Computed values

r2SCAN+U shifted to the HSE06 gap gives monoclinic Mn4CrO8 (C2/m, no. 12) a long-wavelength limit of the optical refractive index n∞ of 2.37, an ε∞ of 5.62, a refractive index at a wavelength of 589 nm of 2.67, a Δn(λ → ∞) of 0.422, an optical anisotropy Δn (589 nm) of 0.713 and a direct absorption edge (α = 1 μm⁻¹) of 2.46 eV.
r²SCAN gives Gd2TiO5 (Pnma) an electron effective mass m* of 4.30 m_e.
r²SCAN predicts that monoclinic Ca4PtN (C2/c, no. 15) has a shear modulus of 24.3 GPa, a Young's modulus of 62.6 GPa, a Poisson's ratio σ of 0.29, a volumetric mass density of 4.15 g/cm^3, a hydrostatic bulk modulus of 48.1 GPa and an elastic anisotropy (universal index) of 0.43.
r²SCAN gives orthorhombic Sc3FeSi3 (Pnma, no. 62) a per-atom electron population of the occupied Sc(3d) states of 2.0, a mean energy of the filled scandium 3d states measured from the Fermi level of -2.00 eV, a per-atom electron population of the occupied Fe(3d) states of 6.8, a mean energy of the filled iron 3d states measured from the Fermi level of -2.42 eV, a per-atom electron population of the occupied Si(3p) states of 3.2 and a mean energy of the filled silicon 3p states measured from the Fermi level of -3.21 eV.